First-principles data

Q: What does r2SCAN give for tetragonal MgAu3 [I4/mmm]?
A: The average DOS within approximately ±0.2 eV of the Fermi level is 0.279 states/eV per atom, the avg. Fermi velocity vF is 12.33 10⁵ m/s, the Drude plasma energy ħω_p averaged over directions is 8.141 eV, the ωp (basal plane) is 7.892 eV, the c-axis Drude plasma frequency is 8.617 eV and the ρ × λ (directional average) is 9.515 10⁻¹⁶ Ω m².

Q: What does PBEsol give for Yb2O2Se [P-3m1] (remark: 4f levels left out)?
A: The average DOS within approximately ±0.2 eV of the Fermi level is 3.949 states/eV per atom.

Task: estimate the r2SCAN result for YZrSnC [P63mc].
Answer: average DOS within approximately ±0.2 eV of the Fermi level 0.253 states/eV per atom

Task: estimate the PBEsol result for trigonal Mg2Y2LuIn [P-3m1] (biaxially strained by +0.75% in the (0001) plane).
Answer: average DOS within approximately ±0.2 eV of the Fermi level 0.836 states/eV per atom, total energy per atom referenced to zero strain 1.252 meV atom⁻¹ and ⟨σ∥⟩ (tension positive) 1.016 GPa

Task: estimate the TM result for hexagonal Hf2SiN [P63/mmc].
Answer: average DOS within approximately ±0.2 eV of the Fermi level 0.325 states/eV per atom

Q: What does AM05 give for PtCu [Pmma]?
A: The average DOS within approximately ±0.2 eV of the Fermi level is 0.952 states/eV per atom and the avg. Fermi velocity vF is 3.099 10⁵ m/s.

Q: What does LDA give for HfNi5 [Cmmm] (+3% biaxial strain in the (100) plane, other dimensions held) (remark: doubtful: the average over energy may be far from the value at the Fermi level itself, and can even change the other way)?
A: The average DOS within approximately ±0.2 eV of the Fermi level is 1.128 states/eV per atom.

Task: estimate the BEEF-vdW result for tetragonal CoIrAg [I4mm] (keeping the CoNiAg lattice).
Answer: average DOS within approximately ±0.2 eV of the Fermi level 1.113 states/eV per atom, avg. Fermi velocity vF 2.954 10⁵ m/s, DOS spin polarization near EF -12.69 % and largest local magnetic moment (spin contribution) 1.562 μ_B

Q: What does PBEsol give for tetragonal Re2CoAl3 [P4/mmm]?
A: The average DOS within approximately ±0.2 eV of the Fermi level is 0.783 states/eV per atom.

Task: estimate the r2SCAN result for tetragonal Y3CuNi2 [P4/mmm].
Answer: average DOS within approximately ±0.2 eV of the Fermi level 0.664 states/eV per atom

Q: What does HSE06 give for tetragonal CdMgPt2Al [I-4m2]?
A: The average DOS within approximately ±0.2 eV of the Fermi level is 0.178 states/eV per atom.

Task: estimate the optB88-vdW result for orthorhombic dicalcium cuprate [Immm] (ε_biax = +2% in the (100) plane, all other strains zero).
Answer: average DOS within approximately ±0.2 eV of the Fermi level 0.125 states/eV per atom